First-principles data

Crystal  Symmetry  Case  experiment  Method  Remark  Electron band mass [m_0]
cubic NaTaO<sub>3</sub>  Pm-3m  -  -  DFT (PBEsol)  doubtful  0.39
Si2H7NS  Cc  -0.75% biaxial strain in the (001) plane  -  rVV10  doubtful: the cells may differ in a second way, such as a distortion that only some of them made, so their differences needn't come from the stated change  0.61
YGaI2Cl2  P-1  -2% biaxial strain in the (001) plane  -  rVV10  doubtful  1.15
NbS2H  R3m  -  -  optB88-vdW  -  0.72
H<sub>4</sub>MnSb<sub>3</sub>NS<sub>6</sub>  R3  -  -  DFT (PBEsol)  -  0.40
MgB<sub>2</sub>GeO<sub>6</sub>  R-3  -  -  r2SCAN meta-GGA  -  1.05
orthorhombic benzene (C<sub>6</sub>H<sub>6</sub>)  -  biaxial ε<sub>∥</sub> = +0.75%, (010) plane  -  r2SCAN+rVV10  -  1.64
Pb3STe2  Immm  -  -  HSE06 hybrid DFT  doubtful  0.16
ScNbO4  Cmmm  -0.8% uniaxial strain along [100]  -  r2SCAN meta-GGA  -  0.89
rhombohedral BiFeO<sub>3</sub>  -  under +3.6% shear between [0001] and [11-20]  -  DFT (PBEsol)  doubtful  4.11
Ag6AsPO8  R3  -  -  DFT (PBEsol)  -  0.78
Li<sub>2</sub>TeS<sub>4</sub>  I-42m  -  -  r2SCAN+rVV10  -  1.26
CuZnAlSe<sub>3</sub>  Cm  -  -  r2SCAN meta-GGA  -  0.13
HfTiPtS6  P3m1  -  -  r2SCAN meta-GGA  -  0.94
MgLaLuO4  Aem2  -  -  DFT (PBEsol)  -  1.24
R-Nb<sub>2</sub>O<sub>5</sub>  -  +2.4% [001] uniaxial strain, lateral dimensions fixed  Nb2O5 (α): electron mass = 4 m_e (oxygen-deficient, n-type, Seebeck effect)  DFT-LDA  -  0.63
C12H8AuN5O3  C2  -  -  r2SCAN+D3(BJ)  -  3.90
C<sub>6</sub>H<sub>22</sub>Br<sub>4</sub>N<sub>2</sub>Sn  P-1  -  -  PBEsol+D3(BJ)  -  0.96
Ba<sub>2</sub>Sr<sub>2</sub>SiGe  P-4m2  -  -  HSE12s  doubtful  1.02
ScInAl<sub>2</sub>O<sub>6</sub>  Cm  -  -  DFT (PBEsol)  -  0.35
MgHgGe<sub>2</sub>P<sub>4</sub>  I-4  +2.4% [001] uniaxial strain, lateral dimensions fixed  -  TM  -  0.12
ScHfNO<sub>2</sub>  Imma  at 2.5 gigapascals  -  r2SCAN meta-GGA  -  0.90
Al<sub>2</sub>TeO<sub>6</sub>  P-31m  -  -  r2SCAN meta-GGA  -  0.35
SrMg<sub>2</sub>P<sub>2</sub>O<sub>8</sub>  P-3  -  -  DFT (PBEsol)  -  0.49
Li<sub>2</sub>HgGeS<sub>2</sub>Se<sub>2</sub>  Fmm2  -  -  r2SCAN meta-GGA  -  0.19
C<sub>5</sub>H<sub>4</sub>N<sub>2</sub>O<sub>2</sub>  P2<sub>1</sub>/m  -3% [010] uniaxial strain, lateral dimensions fixed  -  rVV10  doubtful  2.99
In3Ga4AlP8  Pm  -  -  DFT (PBEsol)  -  0.12
MgHfTiO<sub>5</sub>  Cmc2<sub>1</sub>  biaxial ε<sub>∥</sub> = +2.4%, (001) plane  -  r2SCAN meta-GGA  doubtful  3.26
15R-ZnS  R3m  +1.5% uniaxial strain along [0001]  unstrained ZnS (phase not stated): electron mass = 0.28 m_e (300 K)  DFT (PBEsol)  -  0.17
Y<sub>4</sub>Hf<sub>3</sub>Zr<sub>3</sub>O<sub>18</sub>  Cm  at 7.5 gigapascals  -  r2SCAN meta-GGA  doubtful  0.94
Zr<sub>2</sub>Se<sub>5</sub>S  Pm  -  -  GFN1-xTB (tight binding)  doubtful: the gap is so narrow that the bands may be inverted  0.17
InScBrI<sub>3</sub>  P1  -  -  r2SCAN+rVV10  -  2.69